DFT results

[r2SCAN+rVV10] trigonal Hf2CO2 (space group No. 164): volume = 11.6 Å³ per atom
[rev-vdW-DF2] CaBi2Te2S2 (space group R-3m): volume = 29.2 Å³ per atom
[r2SCAN+U] monoclinic Mo2NiO6 (space group No. 14): volume = 10.8 Å³ per atom
[r2SCAN+U+rVV10] rhombohedral PdMnCs2Cl6 (space group No. 166): volume = 25.6 Å³ per atom